crystal & case & functional & remark & ²⁷Al isotropic hyperfine coupling constant [MHz] & ²⁷Al dipolar hyperfine coupling b (A∥ = a_iso + 2b) [MHz] \\
\hline
α-Al2O3 & C-H pair (C(Al)–H(i)), charge -1, spin 1/2, about C1 symmetry, nucleus: Al with 6 O at 1.83 to 2.02 Å, 2.94 Å from the atom with the most spin & DD-PBE0 on HSE06 geometries & this charge is never the stable one; the isotropic part lacks core polarization & 7.22 & 1.04 \\